Simulation summary

r2SCAN gives Ca3Ag4Zn2 [C2/m] a unscreened plasma energy of free electrons of 4.83 eV, a least unscreened plasma energy over polarisations of 3.87 eV, a lowest plasmon of 9.10 eV, a plasmonic quality −ε1/ε2 at 633 nm of 1.0, a sunlight absorbed by an opaque piece of 25 % and a daylight through a 10 nm film of 35 %.
r²SCAN+rVV10 predicts that AuCl2 [P-1] has an electrons per atom (filled shells, Au 5d) of 9.3, a band centre from the valence band top (filled shells, Au 5d) of -3.24 eV, an electrons per atom (filled shells, Cl 3p) of 5.3 and a band centre from the valence band top (filled shells, Cl 3p) of -2.92 eV.